{"formula": "cubic ZrIr₃(110) deposited on orthorhombic Sr₃GeO(100)", "xc": "r2SCAN+rVV10", "remark": "this method failed a lab check: work of separation", "work of separation [J m-2]": 2.41}
{"formula": "zinc-blende ZnTe(100) deposited on cubic Ge(100)", "xc": "r2SCAN+rVV10", "work of separation [J m-2]": 0.931, "shortest distance across the interface [Å]": 2.38, "dipole potential step across the interface [eV]": -0.323}
{"formula": "cubic Co₂MnSi(110) deposited on monoclinic Nb₂Se(100)", "xc": "r2SCAN+rVV10", "work of separation [J m-2]": 2.61, "shortest distance across the interface [Å]": 2.41, "work function of Co₂MnSi minus that of Nb₂Se [eV]": 0.776}
{"formula": "B2 TbMg(100) deposited on kesterite Cu₂ZnSnS₄(100)", "xc": "r2SCAN+rVV10", "remark": "this method failed a lab check: work of separation", "work of separation [J m-2]": 3.87}
{"formula": "hexagonal InN(112̄0) deposited on pyrite-type RuSe₂(100)", "xc": "r2SCAN+rVV10", "work of separation [J m-2]": 1.96, "shortest distance across the interface [Å]": 2.31, "dipole potential step across the interface [eV]": -0.274}
{"formula": "Cu(111) on a corundum-structured In₂O₃(0001) substrate", "xc": "r2SCAN+rVV10", "remark": "this method failed a lab check: a work of adhesion's change between two substrates", "work of separation [J m-2]": 1.34, "adhesion work (no more than twice the surface energy of the metal) [J m-2]": 1.34, "contact angle [deg]": 106}
{"formula": "Fm-3m MgSe(100) on Fd-3m Si(100)", "xc": "r2SCAN+rVV10", "work of separation [J m-2]": 0.814, "shortest distance across the interface [Å]": 2.72, "dipole potential step across the interface [eV]": -1.21}
{"formula": "Fd-3m La2Hf2O7(110) on Cmce BaSiN2(010)", "xc": "r2SCAN+rVV10", "work of separation [J m-2]": 0.724, "shortest distance across the interface [Å]": 2.41, "dipole potential step across the interface [eV]": 1.36}
{"formula": "orthorhombic Cu₃Sn(001) deposited on rutile RuO₂(101)", "xc": "r2SCAN+rVV10", "work of separation [J m-2]": 1.52, "shortest distance across the interface [Å]": 2.03, "work function of Cu₃Sn minus that of RuO₂ [eV]": -0.766}
{"formula": "tetragonal Pt₃Ge(112) deposited on fcc Cu(110), lattice match 2", "xc": "r2SCAN+rVV10", "work of separation [J m-2]": 3.57, "shortest distance across the interface [Å]": 2.36, "work function of Pt₃Ge minus that of Cu [eV]": 0.616}
{"formula": "Fm-3m KBr(100) on I4/mmm Ca4Bi2O(001), fit 2", "xc": "r2SCAN+rVV10", "work of separation [J m-2]": 0.403, "shortest distance across the interface [Å]": 2.98, "dipole potential step across the interface [eV]": -1.69}
{"formula": "monoclinic Cu₂GeSe₃(010) deposited on cubic Ge(110)", "xc": "r2SCAN+rVV10", "work of separation [J m-2]": 1.75, "shortest distance across the interface [Å]": 2.32, "dipole potential step across the interface [eV]": 0.325}
{"formula": "I4/mmm WSi2(110) on R3m InSe(0001)", "xc": "r2SCAN+rVV10", "remark": "this method failed a lab check: work of separation", "work of separation [J m-2]": 0.653}
{"formula": "hexagonal LaBr₃(101̄0) deposited on hexagonal MoTe₂(0001)", "xc": "r2SCAN+rVV10", "work of separation [J m-2]": 0.175, "shortest distance across the interface [Å]": 3.56, "dipole potential step across the interface [eV]": -0.0170}
{"formula": "Fd-3m Si(100) on P-4m2 InGaP2(112) [zincblende (110)], fit 3", "xc": "r2SCAN+rVV10", "work of separation [J m-2]": 1.68, "shortest distance across the interface [Å]": 2.28, "dipole potential step across the interface [eV]": -0.0220}
{"formula": "Pnma Sr3GeO(001) on P2/c MgWO4(110), fit 2", "xc": "r2SCAN+rVV10", "work of separation [J m-2]": 1.25, "shortest distance across the interface [Å]": 2.38, "dipole potential step across the interface [eV]": -2.81}